DFT results

We ran HSE06 on r2SCAN+rVV10 geometries on indium-doped zinc blende AlN, 41.7 at.% on the cation sublattice (unstressed, disorder represented by a single Al28In20N48 quasirandom cell) (remark: not checked against measurements) and found that its total energy difference with respect to the wurtzite phase is 12.0 meV per formula unit. When rock salt Al0.67Sc0.33N with Lu on 16.7% of the cation sites (stress-free, one quasi-random Al24Sc16Lu8N48 cell) is calculated with LDA (remark: the same calculation in r2SCAN+rVV10 missed its lab check), the total energy difference with respect to the wurtzite phase is -29.8 meV per formula unit. When layered hexagonal (held flat) Ga0.75Sc0.25N with Y on 12.5% of the cation sites (stress-free, one quasi-random Ga30Sc12Y6N48 cell) is calculated with r²SCAN (remark: not checked against measurements), the total energy difference with respect to the wurtzite phase is 197.9 meV per formula unit. When (Ca, Ta) co-doped layered hexagonal AlN with 8.33% Ca and 4.17% Ta on the cation sites, layers held flat (unstressed, disorder represented by a single Al42Ca4Ta2N48 quasirandom cell) is calculated with r2SCAN+rVV10 (remark: not checked against measurements), the total energy difference with respect to the wurtzite phase is 186.5 meV per formula unit. When boron-doped zinc blende Ga0.75Sc0.25N, 12.5 at.% on the cation sublattice (unstressed, disorder represented by a single Ga30Sc12B6N48 quasirandom cell) is calculated with HSE06 on r2SCAN+rVV10 geometries (remark: not checked against measurements), the total energy difference with respect to the wurtzite phase is 46.8 meV per formula unit. We ran PBEsol on layered hexagonal Al0.67Sc0.33N doped with 12.5 cat% Y, held flat (unstressed, disorder represented by a single Al26Sc16Y6N48 quasirandom cell) (remark: not checked against measurements) and found that its total energy difference with respect to the wurtzite phase is 59.6 meV per formula unit. When layered hexagonal (held flat) AlN with Zn on 33.3% of the cation sites and V on 16.7% of the cation sites (stress-free, one quasi-random Al24Zn16V8N48 cell) is calculated with LDA (remark: not checked against measurements), the total energy difference with respect to the wurtzite phase is 147.1 meV per formula unit. We ran r2SCAN+rVV10 on cubic (zinc blende) Al0.67Sc0.33N with compensating V_cation and V_N at 4.17% and 4.17% of their respective sublattices (unstressed, disorder represented by a single Al30Sc16N46 quasirandom cell) (remark: not checked against measurements) and found that its total energy difference with respect to the wurtzite phase is 130.6 meV per formula unit. When (Mg, Zr) co-doped layered hexagonal GaN with 12.5% Mg and 12.5% Zr on the cation sites, layers held flat (unstressed, disorder represented by a single Ga36Mg6Zr6N48 quasirandom cell) is calculated with LDA (remark: not checked against measurements), the total energy difference with respect to the wurtzite phase is 262.6 meV per formula unit. We ran PBEsol on Yb-substituted GaN in the rocksalt structure (Yb cation-site fraction 33.3%) (unstressed, disorder represented by a single Ga32Yb16N48 quasirandom cell) (remark: the same calculation in r2SCAN+rVV10 missed its lab check) and found that its total energy difference with respect to the wurtzite phase is 376.4 meV per formula unit. When rocksalt-structured AlN with 16.7% of its cation sites taken by Be and 16.7% by Hf (unstressed, disorder represented by a single Al32Be8Hf8N48 quasirandom cell) is calculated with r2SCAN+rVV10 (remark: this method missed its lab check), the total energy difference with respect to the wurtzite phase is 225.0 meV per formula unit. We ran PBEsol on (Zn, Ta) co-doped layered hexagonal AlN with 16.7% Zn and 8.33% Ta on the cation sites, layers held flat (unstressed, disorder represented by a single Al36Zn8Ta4N48 quasirandom cell) (remark: not checked against measurements) and found that its total energy difference with respect to the wurtzite phase is 171.7 meV per formula unit. We ran r2SCAN+rVV10 on rocksalt-structured GaN with 16.7% of its cation sites taken by Zn and 16.7% by Hf (unstressed, disorder represented by a single Ga32Zn8Hf8N48 quasirandom cell) (remark: this method missed its lab check) and found that its total energy difference with respect to the wurtzite phase is 519.2 meV per formula unit. We ran HSE06 on r2SCAN+rVV10 geometries on a zb-Al0.67Sc0.33N supercell whose cation sublattice is 4.17% magnesium and whose anion sublattice is 4.17% oxygen (unstressed, disorder represented by a single Al30Sc16Mg2N46O2 quasirandom cell) (remark: not checked against measurements) and found that its total energy difference with respect to the wurtzite phase is 116.5 meV per formula unit. When a zb-AlN supercell whose cation sublattice is 2.08% zinc and whose anion sublattice is 2.08% oxygen (unstressed, disorder represented by a single Al47ZnN47O quasirandom cell) is calculated with PBEsol (remark: not checked against measurements), the total energy difference with respect to the wurtzite phase is 42.9 meV per formula unit. When (Mg, Ti) co-doped layered hexagonal GaN with 8.33% Mg and 8.33% Ti on the cation sites, layers held flat (unstressed, disorder represented by a single Ga40Mg4Ti4N48 quasirandom cell) is calculated with LDA (remark: not checked against measurements), the total energy difference with respect to the wurtzite phase is 341.1 meV per formula unit.